Within HSE, LaInHgTe3 (lanthanum indium mercury telluride) in #63 is found to have a ΔHf of -0.89 eV atom⁻¹.